Simulation summary

Within r2SCAN+U, LaBiO₃ in P-43m is found to have a volume per atom of 18.3 Å³/atom.
ZnW₂N₄ in Pmn2₁ was studied in r2SCAN meta-GGA, where its ΔE_f equals -0.23 eV per atom.
Within HSE06 hybrid DFT, CsCuZnHfS4 in Ama2 is found to have a computed E_g of 3.28 eV.
Within the study of adsorption in HSE06 (starting from r2SCAN's structures), the (0001) surface of Nb3Al2C2 in P63/mmc is found to have a HSE06 adsorption energy of H of -0.42 eV.
CuHgBe₂GaTe₅ in P2₁ was studied in HSE06 hybrid DFT, where its computed minimum vertical gap between the valence and conduction bands equals 1.66 eV and its computed E_g (with SOC) equals 1.40 eV.
CsMgMnSbO₆ in P-1 was studied in DFT (PBEsol), where its ΔE_f equals -1.90 eV per atom.
Within r2SCAN meta-GGA, LaNi₂ in P6/mmm is found to have a ΔE_f of -0.26 eV per atom. In experiments on LaNi2 (phase not stated), the formation enthalpy is -59.9 kJ/mol.
Within r2SCAN+rVV10, AgHg2BSe4 in I-4 is found to have a ΔE_f of -0.16 eV per atom.
Within HSE06 hybrid DFT, CuInUS₃ in Cmcm is found to have a computed E_g of 1.45 eV.
Within r2SCAN meta-GGA, the (001) surface of Sr2Al7Ge in P4/mmm is found to have a WF of 2.32 eV.
λ-LaBO₃ was studied in HSE06 hybrid DFT, where its computed minimum vertical gap between the valence and conduction bands equals 6.70 eV, its calculated density equals 5.31 g/cm³ and its decomposition energy (negative if stable) equals -62 meV per atom. Experiment gives LaBO3 (high-temperature monoclinic, P21/m) a density of 5.12 g/cm³ (X-ray density).
Ta on Hf's site in BaCdHfTe4 in Ama2 was studied in the study of a defect in HSE06 (with r2SCAN+rVV10's lattice and size correction), where its HSE06 tantalum donor ionization energy equals 1.11 eV, its defect acceptor charge transition level (CTL) relative to E_V from the HSE06 hybrid functional equals 2.27 eV and its distance of the deepest charge transition level from the closer band edge, calculated with HSE06 equals 1.11 eV.